Calculated properties

When cubic Rh$_2$ThEuH$_6$ [No. 225] is calculated with r²SCAN, the B$_0$ is 129 GPa.
When CaMgCu [Pnma] is calculated with GGA-PBE, the B$_0$ is 40 GPa.
We ran r²SCAN on Ag5PS4Cl2 [Amm2] and found that its B$_0$ is 50 GPa.
When RbLuS2 [P63/mmc] is calculated with r²SCAN, the B$_0$ is 49 GPa.
We ran r²SCAN on Rh3Sn [I4/mmm] and found that its B$_0$ is 222 GPa.
We ran r2SCAN+rVV10 on trigonal BiMg [No. 164] and found that its B$_0$ is 36 GPa.
When monoclinic V$_2$Rb$_2$O$_3$S$_2$ [No. 12] is calculated with r2SCAN+rVV10, the B$_0$ is 55 GPa.
When tetragonal HfSr$_2$S$_4$ [No. 139] is calculated with r2SCAN+rVV10, the B$_0$ is 67 GPa.
When EuCdSi [P-6m2] is calculated with r²SCAN, the B$_0$ is 51 GPa.
We ran r²SCAN on tetragonal Tc$_2$MoSi [No. 123] and found that its B$_0$ is 286 GPa.
When rhombohedral Ga$_2$Os$_5$Hf$_3$ [No. 166] is calculated with r²SCAN, the B$_0$ is 239 GPa.
When orthorhombic CoCrB [No. 62] (spin polarization neglected) is calculated with r²SCAN, the B$_0$ is 318 GPa.
We ran r²SCAN on hexagonal Pb$_3$La$_5$Se [No. 193] and found that its B$_0$ is 53 GPa.
We ran GGA-PBE on tetragonal Pt$_4$Pd$_2$Si$_3$ [No. 119] and found that its B$_0$ is 190 GPa.
We ran r²SCAN on rhombohedral Al$_7$Ag$_2$Gd$_3$ [No. 166] and found that its B$_0$ is 89 GPa.
When hP16-WB3 [P63/mmc] is calculated with GGA-PBE, the B$_0$ is 287 GPa.
When orthorhombic MnCoSi [Pnma] is calculated with r²SCAN, the B$_0$ is 168 GPa.
We ran r²SCAN on LiAlO2 [C2/m] and found that its B$_0$ is 178 GPa.
When orthorhombic NiYbSi$_2$ [No. 63] is calculated with r²SCAN, the B$_0$ is 99 GPa.
When orthorhombic AlSc$_2$B$_2$ [No. 65] is calculated with r²SCAN, the B$_0$ is 128 GPa.
We ran r²SCAN on TaNi8 [I4/mmm] and found that its B$_0$ is 228 GPa.
When orthorhombic Ni$_2$Zr$_7$Te$_2$ [No. 44] is calculated with r²SCAN, the B$_0$ is 110 GPa.
When orthorhombic In$_5$Sc [No. 69] is calculated with r²SCAN, the B$_0$ is 55 GPa.
When tetragonal Ag$_4$Lu [No. 87] is calculated with GGA-PBE, the B$_0$ is 87 GPa.
We ran r²SCAN on TaMnP [Pnma] and found that its B$_0$ is 201 GPa.
When orthorhombic Pa$_2$CoO$_6$ [No. 60] is calculated with r2SCAN+U, the B$_0$ is 194 GPa.
When beta-dinickel diphosphate is calculated with r2SCAN+U, the B$_0$ is 150 GPa.
In experiments on LiI (Fm-3m), the bulk modulus is 17 GPa (298 K). When monoclinic lithium iodide [No. 15] is calculated with GGA-PBE, the B$_0$ is 6 GPa.
We ran r²SCAN on orthorhombic Nb$_2$B$_3$ [No. 63] and found that its B$_0$ is 288 GPa.
We ran r²SCAN on MgVB4 [Pmmm] (no spin) and found that its B$_0$ is 218 GPa.
We ran r²SCAN on orthorhombic Zn$_4$Pd$_2$Ni$_2$La$_3$ [No. 71] (spin polarization neglected) and found that its B$_0$ is 80 GPa.
When RbNaLi2O2 [P4/nmm] is calculated with r²SCAN, the B$_0$ is 28 GPa.